DFT results

Calculations on Sn₂Co₃PtSi₂ [Pm] with MS2 yield a calculated band gap of 0.00 eV. With MACE-MPA-0 (machine-learned potential), we obtain for GeMoCS [P6̄m2] a lowest optical phonon at the zone centre (negative if imaginary) of -185.1 cm⁻¹. With PBEsol, we obtain for tetragonal TiPbO₃ (+4.5% [110] uniaxial strain) a mean electronic relative permittivity of 7.601 and a long-wavelength refractive index (mean over directions) of 2.757. When unstrained TiPbO3 (P4mm) is measured, the electronic permittivity is 6.25 and the refractive index is 2.668 (ceramic, at 633 nm). With MACE-MPA-0 (machine-learned potential), we obtain for a two-dimensional (2D) nanosheet of TiTe₂ a mean in-plane Young's modulus of the sheet of 45.42 N/m.